crystal, space group, system, functional, result
trigonal ordered Ga1.5Al0.5PBi, No. 156, -, DFT (PBEsol), elastic constant C33 114.8 GPa; elastic constant C44 21.89 GPa; isotropic Poisson ratio (VRH) 0.306; polycrystalline longitudinal elastic wave velocity vl 3.921 km s⁻¹; isotropic aggregate VS 2.073 km s⁻¹; elastic Debye temperature θD 234.5 K
tetragonal TaAg2Ga3, No. 99, at the lattice parameters of TaAg2Al3, MACE-MPA-0 (machine-learned potential), wavenumber of the lowest-lying optical phonon at the Brillouin zone centre (negative if imaginary) 37.41 1/cm